Calculated properties

At the WC level, RuBaP [P4/nmm, No. 129] shows a DOS within ~0.2 eV of EF of 0.624 states/eV per atom.

According to DFT (LDA), Li2ClBr [P-4m2] has a theoretical band gap Eg of 4.87 eV.

At the rVV10 level, tin selenide (SnSe) [P63mc, No. 186] shows a wavenumber of the lowest-lying optical phonon at the Brillouin zone centre (negative if imaginary) of 21.57 cm^-1.

At the SevenNet-l3i5 (machine-learned potential) level, SrZrO2Te [P4mm] shows a Voigt–Reuss–Hill shear modulus of 23.33 GPa, an aggregate Young's modulus Y (VRH) of 63.16 GPa, an elastic stiffness c11 of 149.8 GPa, an elastic stiffness c12 of 52.63 GPa, an elastic stiffness c13 of 53.74 GPa and an elastic stiffness c33 of 72.30 GPa.

According to DFT (PBEsol), SrBa2Br6 [P-62m, No. 189] has an elastic stiffness c13 of 23.64 GPa, an elastic stiffness c33 of 46.18 GPa, an elastic stiffness c44 of 17.77 GPa, a Poisson's ratio (Voigt–Reuss–Hill average) of 0.309, a longitudinal wave speed cL in a polycrystal of 3.273 km s⁻¹ and an isotropic aggregate VS of 1.721 km s⁻¹.

At the HSE06+D3 level, Bi4Sb2S3 [P-3m1, No. 164] (+2.25% biaxial strain in the (0001) plane, other dimensions held) shows a wavenumber of the lowest-lying optical phonon at the Brillouin zone centre (negative if imaginary) of -83.53 cm^-1.

At the DFT (PBEsol) level, SiGeO4 [C2221, No. 20] shows a theoretical band gap Eg of 4.34 eV.

At the DFT (PBEsol) level, GaInSc3N5 [R3m, No. 160] shows a total (electronic + ionic) dielectric constant of 45.2.

According to r2SCAN+rVV10, FeCoS2 [P-4m2] (on the lattice of MnCoS2) (remark: without LO-TO splitting) has a highest phonon wavenumber at q = 0 (without LO–TO splitting) of 404 cm^-1.

According to revTPSS, LiCdIrH6 [F-43m] has a theoretical band gap Eg of 3.51 eV.

At the r2SCAN+D3(BJ) level, Te4As3PI4 [P3m1, No. 156] shows a wavenumber of the lowest-lying optical phonon at the Brillouin zone centre (negative if imaginary) of 58.33 cm^-1.

According to DFT (LDA), SnSr2 [Fm-3m, No. 225] has a bulk modulus B of 30 GPa.